Zr<sub>4</sub>C<sub>3</sub>N (Pm-3m)
functional: DFT (PBEsol)
energy of mixing from ZrN and ZrC in the Fm-3m structure: -37.18 meV/atom

Zr2CN (P4/mmm)
functional: DFT (PBE)
remark: doubtful: it includes the strain energy of another functional's geometry
energy of mixing from ZrN and ZrC in the Fm-3m structure: -47.77 meV/atom

Zr<sub>3</sub>C<sub>2</sub>N (Immm)
functional: DFT (PBEsol)
remark: doubtful: it includes the strain energy of another functional's geometry
energy of mixing from ZrN and ZrC in the Fm-3m structure: -44.16 meV/atom